Computed values

We ran DD-r2SCAN on a P-for-Hf substitution in monoclinic hafnium dioxide [P21/c, No. 14] (net spin 0 μB at charge +1 and 1 μB at charge 0, in a metastable form at charge 0) (remark: one charge is never the lowest (negative U); from an extrapolated curve; such values missed their lab check) and found that its relaxation energy (charge 0, from the geometry of charge +1) is 1.21 eV and its Huang Rhys factor (charge 0, from the geometry of charge +1) is 39.